Within r2SCAN+rVV10, the reaction F* + HfCl4 → Cl* + HfFCl3 on amorphous SiO2 with 4.1 F per nm² (1.45 nm² cell) (remark: an unconfirmed saddle; one patch of a glass that a learned potential made; the slab has a lower form) is found to have a Hf–F separation at the saddle point for the bond that forms of 2.03 Å, a Cl–Si separation at the saddle point for the bond that forms of 2.16 Å, a dTS(F–Si) of the bond cleaved in the reaction of 1.94 Å, a dTS(Hf–Cl) of the bond cleaved in the reaction of 2.70 Å and a TS imaginary frequency (lower bound) of 17 cm⁻¹.